Computed values

Cu3Au-type TiIr3 by r²SCAN + Boltzmann transport (remark: this method missed its lab check) => resistivity due to electron-phonon scattering at 295 K 12.6 μΩ·cm, resistivity due to electron-phonon scattering at 373 K 16.1 μΩ·cm, resistivity due to electron-phonon scattering at 673 K 28.8 μΩ·cm
diamond cubic Si (space group Fd-3m, #227), Fe_i–Ge_Si complex, charge +1, spin 3/2, about Cs symmetry, nucleus: Ge with 4 Si at 2.39 to 2.43 Å and 1 Fe at 2.83 Å, part of the defect, 2.83 Å from the atom with the most spin by HSE06 hybrid DFT => N↑ − N↓ in the atom's Voronoi cell -0.018 electrons, s-orbital spin population in the atom's PAW sphere 0.001 electrons, p-orbital spin population in the atom's PAW sphere -0.013 electrons, Nd↑ − Nd↓ in the atom's PAW sphere 0.003 electrons
aqueous conversion of [MoO2(C4H5O6)(OH)(H2O)] (distorted octahedral, singlet, ligand bound by 1 alcohol OH and 1 carboxyl O, protonated at alcohol O, carboxyl O and coordinated alcohol O) to [MoO2(C4H5O6)(OH)] (octahedral, singlet, ligand bound by 1 alcohol O and 2 carboxyl O, protonated at alcohol O and carboxyl O ×2), balanced by liquid water; ligand, in any protonation state: L-tartrate by PBE0-D3(BJ)/SMD//B3LYP-D4 with no outer waters (remark: not checked against measurements) => change in standard Gibbs free energy at 25 °C 12.1 kJ mol⁻¹
an antiparallel bilayer of HfS2 on GaS sliding from AbbA BaC to AbbA CbA stacking, sites lettered from the bottom, anions in capitals, strained to a common lattice by rev-vdW-DF2 (remark: not checked against measurements) => in-plane lattice parameter a 3.608 Å, change in electrostatic potential difference across the slab (vacuum above minus vacuum below) -17.0 mV, 2D ferroelectric polarization (half the magnitude of the out-of-plane dipole change per area on switching) 0.075 pC/m
Pb2ZrTiO6 (space group R3m, #160), Mo_Ti by DD-RSH-CAM => 0–0 transition energy for hole capture starting from charge state +1 2.20 eV, relaxation energy for hole capture in charge state +1 1.11 eV, average phonon energy ⟨ħω⟩ for hole trapping at a defect of charge +1 80 meV, classical NMP hole-capture barrier (initial charge state +1) 0.27 eV, PL band maximum ħω_max for radiative capture of a VBM hole in charge state +1 1.10 eV, spectral width of the emission at room temperature (h⁺ capture, initial q = +1) 0.73 eV
monoclinic HfO2 (space group P21/c), Nb on Hf's site, charge -1, spin 1, about C1 symmetry, nucleus: Nb with 7 O at 2.11 to 2.28 Å, part of the defect and with the most spin by DD-PBE0 on HSE06 geometries (remark: transition-metal guests' couplings missed their lab check; the orbital term is left out, and may be large) => b(⁹³Nb) in A∥ = a + 2b 25.8 MHz
non-crystalline InGaZnO4, In atom (bonded to 6 O; 3.94 Å from the defect) at an O vacancy holding one H (charge -1; as H on metal; the missing O was bonded to 1 In, 1 Ga and 1 Zn; nearest metals Ga at 1.8 Å, Zn at 2.1 Å, In at 2.6 Å, Zn at 2.7 Å and Zn at 3.3 Å) by r2SCAN meta-GGA (remark: such values missed their lab check, which had only other elements; a learned potential made the glass; it may ionize in a larger cell; metals trap two of the electrons, and in HSE06 such forms are almost never as stable as charge +1; includes a lasting rearrangement of the glass; the sign means little, as η is near 1) => ¹¹⁵In quadrupolar coupling constant C_Q -211 MHz, quadrupolar asymmetry 0.95
the reaction Al(CH3)Br* → AlBr* + CH3* on Al/Sc-terminated Al3Sc(111) by RPBE//rev-vdW-DF2 (remark: this method puts whole depositions too far uphill) => reaction energy with each species adsorbed separately 0.36 eV
β-Si3N4(0001) with 6.0 NH2 and 6.0 NH per nm², band of the rock of NH2 bonded to Si (one mode per cell) at the reacting site before the step N-MoCl4* + NH3 → N-MoCl3(NH2)* + HCl (earlier: MoCl5 binds at N-H and loses Cl as HCl; one surface proton had also moved), 1.5 nm² cell by GGA-PBEsol (remark: such values missed their lab check in r2SCAN+rVV10; less sure, as it couples to atoms that were held) => band position (harmonic approximation) 869 cm^-1
interstitial H in amorphous In2O3, charge +1, as a hydroxyl whose O is bonded to In at 2.11 Å, In at 2.20 Å, In at 2.33 Å, with the next O 2.34 Å from H by r2SCAN meta-GGA (remark: a learned potential made the glass; this method's wavenumbers just missed their lab check) => harmonic O-H stretching frequency 3618 cm^-1, d_O-H 0.974 Å, Bader charge of H 0.61 e
Si(001)-(2×1):H with one Ga atom immediately below the reaction site, which is itself not part of the H coverage, reaction Cl* + H* → HCl(g) (recombinative desorption) at neighbouring atoms of two dimers in one row (Si-Cl and Si-H), periodic surface cell, 2.36 nm² by rev-vdW-DF2//r²SCAN+rVV10 (remark: not checked against measurements) => reaction energy including product desorption 2.35 eV
isolated Cu adatom on Ta(110) with 25% Ni in the top layer by transition-state theory on RPBE with PBEsol's prefactor (remark: not checked against measurements; the added element's arrangement is assumed) => Γ_hop per path in the easiest direction at 25 °C 110000 s⁻¹, Γ_hop per path in the easiest direction at 100 °C 3.3e+06 s⁻¹, Γ_hop per path in the easiest direction at 250 °C 1.6e+08 s⁻¹, Γ_hop per path in the easiest direction at 400 °C 1.4e+09 s⁻¹
reaction 7 Al(CH3CH(CH2)CH3)3(g) + Ti(CH3)2Cp2(g) → Al3Ti(s) + 2 Al(CH3CH(CH2)CH3)2(CH3)(g) + 2 AlCp(g) + 17 CH3C(CH2)CH3(g) + 17/2 H2(g) by CCSD(T) with measured sublimation enthalpies and rev-vdW-DF2's formation energy of the solid => enthalpy of reaction at 298 K 12.58 eV
reactant complex of the gas-phase oxidative addition Rh(acac) + N2H4 → Rh(acac)(NH2)2, triplet; acac: acetylacetonate by PW6B95-D3(BJ)//ωB97X-D3(BJ) (remark: not checked against measurements; a ground state's spin is unsure) => ΔH(298 K) relative to separated reactants -116.6 kJ mol⁻¹
one C atom replacing N in the TiN(111)/o-Hf0.5Zr0.5O2/TiN(111) structure with 5.6 added O per nm², electrode side of interface 1, 1.1 Å from the interface, 6 Ti neighbours, 6.3×10¹³ /cm² by r2SCAN meta-GGA (remark: one site in one model) => shortest interatomic distance from the C atom to a bonded neighbor, Ti 2.05 Å, net Bader charge of the C atom -2.06 e
aqueous conversion of [MoO3(C2H4NO2)]⁻ (distorted trigonal bipyramidal, singlet, ligand bound by 1 O on N and 1 carbonyl O, protonated at amide N) to [MoO3(C2H4NO2)(H2O)]⁻ (octahedral, singlet, ligand bound by 1 O on N and 1 carbonyl O, protonated at amide N), balanced by liquid water; ligand, in any protonation state: acetohydroxamate by ωB97M-V/SMD//B3LYP-D4 with no outer waters (remark: not checked against measurements) => change in standard Gibbs free energy at 25 °C 14.8 kJ mol⁻¹
single Cl-for-O substitution in an amorphous oxide with cation composition In:Ga:Zn = 2:1:1, O position with first-shell In at 2.02, 2.06, 2.12 Å in the undefected host, EF at the CB minimum, (1/2)Cl2 and (1/2)O2 as energy references by HISS (remark: a learned potential made the glass; not checked against measurements; one site in one model; the ion has left its site, so it's more like an interstitial near a neutral vacancy) => defect formation energy E^f[X^q] for q = -1 2.58 eV
conversion of adsorbed CH3CH2OH and adsorbed fluorine into adsorbed CH3CH2O and adsorbed HF on Mo(110) by rev-vdW-DF2 (remark: not checked against measurements) => reaction energy with each species adsorbed separately 0.07 eV
single N-for-O substitution in an amorphous oxide with cation composition In:Ga:Zn = 10:1:1, charge state -1, nitride ion, bond lengths N–Zn 1.98 Å and N–In 2.08, 2.11 and 2.25 Å by r2SCAN meta-GGA (remark: a learned potential made the glass) => wavenumber of the highest harmonic normal mode of the defect in a frozen host 633 cm^-1, QTAIM charge of that N atom -1.50 e
unsupported (100) nanosheet comprising 6 cationic layers of antipolar Pbca-ZrO2, Miller indices refer to a 10.1 × 5.3 × 5.1 Å cell, 1×2 supercell, clean surfaces by r²SCAN+rVV10 (remark: not checked against measurements; the k-mesh can miss a band edge) => ionization energy averaged over both surfaces 7.39 eV, χ (mean of both faces) 3.31 eV, computed energy band gap (counting any surface states) 4.08 eV
the gas-phase reaction Ru(Me-amd)2(CO)2 → Ru(Me-amd)2(CO) + CO, Me-amd: N,N'-dimethylacetamidinato by a collision-limit estimate on CCSD(T)//PBE0-D3(BJ) (remark: not checked against measurements) => maximum possible log10 k∞ at 200 °C, k∞ in s⁻¹ -0.5, maximum possible log10 k∞ at 300 °C, k∞ in s⁻¹ 2.8, maximum possible log10 k∞ at 400 °C, k∞ in s⁻¹ 5.2
Ru(0001) (clean surface), reaction Hf(MeCp)2Me(OMe) → C14H19HfO* + H* (by C-H scission; Hf(MeCp)2Me(OMe) = methoxo(methyl)bis(methylcyclopentadienyl)hafnium) at a full inhibitor layer of trimethoxy(propyl)silane (bound by Si(nPr)(OMe)3 → SiC6H15O3* + ½ H2; 1.9 per nm²), at a gas pressure of 10 Pa, in a 1.57 nm² simulation cell by transition-state theory on r²SCAN+rVV10 (remark: not checked against measurements; a product has no bond to the surface, and might desorb; assumes that the H is carried off; with estimated vibrations) => log10 of the site-normalised net rate (s⁻¹) at 150 °C, parallel reactions not considered -18.6, log10 of the site-normalised net rate (s⁻¹) at 250 °C, parallel reactions not considered -15.9, log10 of the site-normalised net rate (s⁻¹) at 350 °C, parallel reactions not considered -14.0
clean TiN(100) surface, reaction [C2H3O2]* + Zr(NMe2)4 → NMe2* + [C2H3O2]Zr(NMe2)3* (Zr(NMe2)4 = tetrakis(dimethylamido)zirconium) at a full inhibitor layer of acetic acid (bound by AcOH → C2H3O2* + ½ H2; 5.6 per nm²), less one molecule per cell,, at a gas pressure of 10 Pa, in a 1.78 nm² simulation cell by transition-state theory on rev-vdW-DF2//r²SCAN+rVV10 (remark: not checked against measurements; from a constrained structure, not a true saddle; its electronic state is in doubt; the product can fall back, so it assumes a further step that takes 1 s; the top may be a constrained point on the way into the layer; with estimated vibrations) => log10 of the site-normalised net rate (s⁻¹) at 150 °C, parallel reactions not considered -18.2, log10 of the site-normalised net rate (s⁻¹) at 250 °C, parallel reactions not considered -18.7, log10 of the site-normalised net rate (s⁻¹) at 350 °C, parallel reactions not considered -19.0
h-BN (space group P63/mmc), interstitial Au by HSE06 hybrid DFT (remark: a lower state may be missing; this method missed its lab check on levels) => 0–0 transition energy for hole capture starting from charge state 0 3.40 eV, relaxation energy for hole capture in charge state 0 1.05 eV, average phonon energy ⟨ħω⟩ for hole trapping at a defect of charge 0 86 meV, classical NMP hole-capture barrier (initial charge state 0) 1.32 eV, PL band maximum ħω_max for radiative capture of a VBM hole in charge state 0 2.35 eV, spectral width of the emission at room temperature (h⁺ capture, initial q = 0) 0.73 eV